antipolar Pbca phase of ZrO2 with Ga substituted on 6.25% of the cation sites and 1.56% of the O sites vacant for charge compensation, polar-phase (001) in-plane lattice, ε∥ = +2%, this phase in its lowest-energy epitaxial orientation, single quasirandom Zr30Ga2O63 supercell / r2SCAN (remark: not checked against measurements) / energy relative to the polar Pca21 film: 10.8 meV per formula unit
polar o-phase of Hf0.5Zr0.5O2 (Pca2₁), polar-phase (011) in-plane lattice, ε∥ = +3%, this phase in its lowest-energy epitaxial orientation, single quasirandom Hf16Zr16O64 supercell / r2SCAN (remark: not checked against measurements) / energy relative to the polar Pca21 film: 0.0 meV per formula unit
tetragonal (P42/nmc) Hf0.5Zr0.5O2 with Ca on 6.25% of the cation sites and compensating vacancies on 3.12% of the O sites, clamped to the polar phase's (111) plane at +2% biaxial strain, in its own lowest orientation, one quasi-random Hf15Zr15Ca2O62 cell / PBEsol (remark: the same calculation in r2SCAN+rVV10 missed its lab check; the tetragonal cell is distorted, and is tetragonal only on average) / energy relative to the polar Pca21 film: -25.0 meV per formula unit
Zn-doped polar orthorhombic ZrO2 (Pca2₁) with Zn on 3.12% of cation sites and charge-compensating vacancies on 1.56% of O sites, polar-phase (111) in-plane lattice, ε∥ = 0%, this phase in its lowest-energy epitaxial orientation, single quasirandom Zr31ZnO63 supercell / HSE06 on r2SCAN+rVV10 geometries (remark: not checked against measurements) / energy relative to the polar Pca21 film: 0.0 meV per formula unit
polar orthorhombic (Pca21) Hf0.5Zr0.5O2 with Zn on 3.12% of the cation sites and compensating vacancies on 1.56% of the O sites, clamped to the polar phase's (001) plane at -2% biaxial strain, in its own lowest orientation, one quasi-random Zr16Hf15ZnO63 cell / r2SCAN+rVV10 (remark: not checked against measurements) / energy relative to the polar Pca21 film: -24.7 meV per formula unit
antipolar o-ZrO2 (Pbca) with uncompensated V_O on 1.56% of O sites, clamping: polar-phase (111) plane at -2% biaxial strain, orientation: lowest in energy for this phase, cell: Zr32O63 / r2SCAN (remark: not checked against measurements) / energy relative to the polar Pca21 film: -18.1 meV per formula unit
La-doped polar orthorhombic HfO2 (Pca2₁) with La on 6.25% of cation sites and charge-compensating vacancies on 1.56% of O sites, polar-phase (001) in-plane lattice, ε∥ = +1%, this phase in its lowest-energy epitaxial orientation, single quasirandom Hf30La2O63 supercell / r2SCAN+rVV10 (remark: not checked against measurements) / energy relative to the polar Pca21 film: -5.7 meV per formula unit
antipolar o-Hf0.5Zr0.5O2 (Pbca) with uncompensated V_O on 1.56% of O sites, polar-phase (111) in-plane lattice, ε∥ = 0%, this phase in its lowest-energy epitaxial orientation, single quasirandom Hf16Zr16O63 supercell / HSE06 on r2SCAN+rVV10 geometries (remark: not checked against measurements) / energy relative to the polar Pca21 film: -11.8 meV per formula unit